First-principles data

ordered Ga₀.₅Al₀.₅Sb (R3m, #160), (112̄0) surface plane, film thickness 6.6 Å by RPBE (remark: doubtful: it includes the strain energy of another functional's geometry) -> surface formation energy 0.43 J m-2
PtIr (C2/m, #12), (100) surface plane, film thickness 4.5 Å by MACE-MPA-0 (machine-learned potential) (remark: doubtful) -> surface formation energy 1.93 J m-2
InCdScO₄ (R3m, #160), (112̄0) surface plane, film thickness 6.8 Å by DFT (r2SCAN) -> surface formation energy 1.11 J m-2
Tl₃AsSe₃ (R3m, #160), (112̄0) surface plane, film thickness 9.7 Å by revPBE (remark: doubtful: it includes the strain energy of another functional's geometry) -> surface formation energy 0.05 J m-2
WC-type NbN, (112̄0) surface plane, film thickness 4.4 Å by DFT (PBEsol) (remark: doubtful: it includes the strain energy of another functional's geometry) -> surface formation energy 3.22 J m-2
Sn₂Sb₂SeTe₄ (Cm, #8), (010) surface plane, film thickness 12.2 Å by DFT (r2SCAN) (remark: doubtful: it includes the strain energy of another functional's geometry) -> surface formation energy 0.17 J m-2
B2 CuY, (110) surface plane, film thickness 9.7 Å by DFT (PBEsol) -> surface formation energy 1.19 J m-2
ZnSnSeTe (R3m, #160), (112̄0) surface plane, film thickness 10.2 Å by DFT (PBE) (remark: doubtful: it includes the strain energy of another functional's geometry) -> surface formation energy 0.00 J m-2
ordered Ga₀.₅Al₀.₅N (P3m1, #156), (112̄0) surface plane, film thickness 4.7 Å by DFT (PBE) (remark: doubtful: it includes the strain energy of another functional's geometry) -> surface formation energy 2.08 J m-2
ordered Zr₀.₅Ti₀.₅O₂ (C2/m, #12), (001) surface plane, film thickness 14.5 Å by SevenNet-0 (machine-learned potential) -> surface formation energy 0.78 J m-2
Al₇Cu (Cmmm, #65), (010) surface plane, film thickness 17.3 Å by EAM (force field) -> surface formation energy 1.06 J m-2
ZrHf₂CN (R3m, #160), (112̄0) surface plane, film thickness 9.7 Å by DFT (PBEsol) -> surface formation energy 2.78 J m-2